crystal & case & method & remark & ¹⁷O quadrupole coupling constant (C_Q) [MHz] & electric-field-gradient (EFG) asymmetry η \\
\hline
low-density a-InGaZnO₄ (ρ = 4.75 g/cm³) & O atom (bonded to 2 In and 1 Ga; 2.93 Å from the defect) at interstitial H (charge -1; as H on metal; nearest metals In at 1.9 Å, In at 1.9 Å, Ga at 3.2 Å, Ga at 3.2 Å and Zn at 3.3 Å) & r²SCAN & such values missed their lab check; a learned potential made the glass; usually not the lowest form at this charge; includes a lasting rearrangement of the glass; the sign means little, as η is near 1 & 4.92 & 0.90 \\